Calculated properties

crystal; space group; method; result
TiNb2Te4; C2/m; r²SCAN; "mean Bader charge (Ti) 1.34 e; mean Bader charge (Nb) 1.03 e; mean Bader charge (Te) -0.85 e"
C6H5BrN2; P21/c; r2SCAN+rVV10; "mean Bader charge (C) 0.36 e; mean Bader charge (H) 0.24 e; mean Bader charge (N) -1.31 e; mean Bader charge (Br) -0.72 e"
Rb3La2YSe6; C2/m; r2SCAN+rVV10; "mean Bader charge (Rb) 0.79 e; mean Bader charge (La) 1.86 e; mean Bader charge (Y) 1.98 e; mean Bader charge (Se) -1.34 e"
Y2ZrRu3; Cmmm; r²SCAN; "mean Bader charge (Y) 1.51 e; mean Bader charge (Zr) 1.51 e; mean Bader charge (Ru) -1.51 e"
Ca3AlSb3; Pnma; r2SCAN+rVV10; "mean Bader charge (Ca) 1.41 e; mean Bader charge (Al) 1.57 e; mean Bader charge (Sb) -1.94 e"
Ti2TeS6; C2/m; r2SCAN+rVV10; "mean Bader charge (Ti) 1.86 e; mean Bader charge (Te) 1.33 e; mean Bader charge (S) -0.84 e"
KLaGeSe4; P21; r2SCAN+rVV10; "mean Bader charge (K) 0.84 e; mean Bader charge (La) 1.87 e; mean Bader charge (Ge) 1.00 e; mean Bader charge (Se) -0.93 e"
Sr2Mg15Ag2; R-3m; r²SCAN; "mean Bader charge (Sr) 1.29 e; mean Bader charge (Ag) -1.53 e"
MnGaCr2Te6; R3; r2SCAN+rVV10; "mean Bader charge (Mn) 0.93 e; mean Bader charge (Ga) 0.70 e; mean Bader charge (Cr) 0.99 e; mean Bader charge (Te) -0.60 e"
CaFe2O2(AsO4)2; C2/m; r2SCAN+U; "mean Bader charge (Ca) 1.69 e; mean Bader charge (Fe) 2.00 e; mean Bader charge (As) 2.82 e; mean Bader charge (O) -1.13 e"
CsTi2Cl7; P2/c; r2SCAN+U+rVV10; "mean Bader charge (Cs) 0.89 e; mean Bader charge (Ti) 1.91 e; mean Bader charge (Cl) -0.67 e"
Sr3ZrV2O9; C2; r2SCAN+U; "mean Bader charge (Sr) 1.63 e; mean Bader charge (Zr) 2.60 e; mean Bader charge (V) 2.22 e; mean Bader charge (O) -1.33 e"
Th8Al4H11; P-42m; r²SCAN; "mean Bader charge (Th) 1.49 e; mean Bader charge (Al) -1.09 e; mean Bader charge (H) -0.69 e"
CsMgRuCl6; P312; r2SCAN+rVV10; "mean Bader charge (Cs) 0.90 e; mean Bader charge (Mg) 1.73 e; mean Bader charge (Ru) 1.23 e; mean Bader charge (Cl) -0.64 e"
InTi4S8; F-43m; r²SCAN; "mean Bader charge (In) 1.37 e; mean Bader charge (Ti) 1.77 e; mean Bader charge (S) -1.06 e"
ScIrCuAl; F-43m; r²SCAN; "mean Bader charge (Sc) 1.57 e; mean Bader charge (Ir) -2.68 e; mean Bader charge (Cu) -0.56 e; mean Bader charge (Al) 1.67 e"